Calculations on D019 Mn₃Ge with r2SCAN yield an unscreened plasma frequency of 3.01 eV, an rms Fermi velocity ⟨v_F²⟩^(1/2) of 2.84 ×10⁵ m/s, a bulk resistivity × electron mean free path of 16.6 ×10⁻¹⁶ Ω m², a minimum unscreened plasma frequency of 2.95 eV, a max. plasma freq. of 3.11 eV and a resistivity scaling figure of merit ρλ for the best axis of 15.5 ×10⁻¹⁶ Ω m².